Calculated properties

crystal, symmetry, method, volume [Å³/atom]
BeGa2SbAsTe, P3m1, r²SCAN+rVV10, 24.5
rhombohedral Ca3C16IBr, "R3m, #160", r²SCAN+rVV10, 13.8
HgMo2Te4, R-3m, HSE06+D3, 23.9
monoclinic Y4ThN5, "C2/m, #12", r2SCAN, 15.2
monoclinic CaNi9Rh3Ge2As5, "Pm, #6", r2SCAN, 14.2
monoclinic Hf9N10, "C2/m, #12", r2SCAN, 12.0
GeSiTe2Se2, C2, r²SCAN+rVV10, 30.4
AgAl5Se4S4, F-43m, HSE06, 20.1